formula  space group  system  method  remark  result
MgCu  P4/mmm  on the lattice of MgNi  GGA-PBEsol  -  DOS within ~0.2 eV of EF 0.277 states/eV per atom; mean magnitude of the group velocity on the Fermi surface 11.68 10⁵ m/s
ScBi3As4O16  P2  -  r²SCAN  -  directional harmonic mean hole mass ⟨1/mh*⟩⁻¹ 0.884 m_e; highest Gamma-point phonon wavenumber of the calculated cell 832.7 cm^-1; alloy formation enthalpy from the Pbcn parent compounds BiAsO4 and ScAsO4 14.84 meV/atom
Ga3Al2PAs4  R3m  -2.4% uniaxial strain along [11-20]  PBEsol0  -  atomic volume 21.6 A^3/atom
Y2Cu2Sn  P2/m  -  GAM  doubtful: it relaxed to a cell whose proportions differ from the given one's by over 8%  DOS within ~0.4 eV of EF 0.738 states/eV per atom
WSCl4  P-1  at 1 GPa  rVV10  without LO-TO splitting  ω_max(Γ) 541 cm^-1
CuPt-ordered Ga2PAs  -  +1% biaxial strain in the (0001) plane, other dimensions held  r²SCAN  -  average distance from each atom to its closest neighbor 2.397 Å; minimum first-shell coordination distance d_min of As 2.441 Å; largest As–ligand distance in the first coordination shell 2.459 Å
KNa2Sb  Fm-3m  -  DFT-LDA  -  atomic volume 26.5 A^3/atom
SrBiAsO6  P312  -  r²SCAN+D3(BJ)  -  static dielectric constant ε0 10.9
In2Al3N4As  R3m  -  r²SCAN  -  mass per unit volume 5.079 g/cm³; average distance from each atom to its closest neighbor 2.024 Å; unit-cell edge length a 3.160 Å; length of lattice vector c 50.07 Å; ⟨dNN⟩ (N site, 4-fold coordination) 1.977 Å
CdPb4S2Se3  Imm2  -  r²SCAN  -  CBM effective mass 0.70 m_e
In4GaP3Sb2  R3m  +1.6% biaxial strain in the (11-20) plane  HSE  -  energy relative to the unstrained structure 4.695 meV/atom; half-trace of the in-plane stress tensor (compression negative) 1.778 GPa
PbGeSi2O8  Immm  -  PET-OMAD-S (machine-learned potential)  -  atomic volume 9.7 A^3/atom